Simulation summary

Q: What does r²SCANh give for Sn7VO16 (space group C2) (remark: the magnetic order is undecided)?
A: The largest atomic moment is 0.80 μB, the magnetisation is 0.04 T and the lead of parallel spins over the best other order is -1 meV per magnetic atom.

Task: estimate the r²SCAN (on a learned potential's structures, which DFT didn't relax again where its forces were small, with any size correction from that potential's own relaxations) result for Na5BiO5 (space group C2/m).
Answer: migration barrier for O by vacancies along the easiest path 0.60 eV

Q: What does r²SCAN give for ZrTiAg(001) surface (space group I4mm)?
A: The surface energy is 1.4 J/m2.

Q: What does r²SCAN+U give for Y3VO6 (space group R-3) (remark: the magnetic order is undecided)?
A: The net magnetic moment is 0.2 μB/atom.